Computed values

With HSE06, we obtain for Mg4As2S [I-42d] a formation energy of -0.84 eV/atom.
Calculations on tetragonal Ga3GeSr [I4mm, no. 107] with r²SCAN+rVV10 yield a formation energy of -0.42 eV/atom.